Calculated properties

[r2SCAN+rVV10] ScPt(110) on a CuAlS₂(101) substrate: shortest interatomic distance across the interface = 2.40 Å, interfacial dipole = -1.18 eV
[r2SCAN+rVV10] Fm-3m Au(111) on F-43m GaP(111)B: shortest interatomic distance across the interface = 2.37 Å, interfacial dipole = -0.442 eV
[r2SCAN+rVV10] TmMg(110) on a ZnTe(110) substrate: shortest interatomic distance across the interface = 2.76 Å, interfacial dipole = -0.324 eV
[r2SCAN+rVV10] MoN(101̄0) on a BaSrTi₂O₆(110) [perovskite (100)] substrate: shortest interatomic distance across the interface = 1.94 Å, interfacial dipole = 0.259 eV
[r2SCAN+rVV10] Ag₃PSe₄(110) on a cubic C(100) substrate: shortest interatomic distance across the interface = 1.80 Å
[r2SCAN+rVV10] Fm-3m Au(110) on Fm-3m CaS(100), fit 2: shortest interatomic distance across the interface = 2.53 Å, interfacial dipole = 1.79 eV
[r2SCAN+rVV10] MoC(101̄0) on a CaIn₂P₂(0001) substrate: shortest interatomic distance across the interface = 2.23 Å, interfacial dipole = 0.876 eV
[r2SCAN+rVV10] TiN(100) on a BeS(100) substrate: shortest interatomic distance across the interface = 1.63 Å, interfacial dipole = -1.48 eV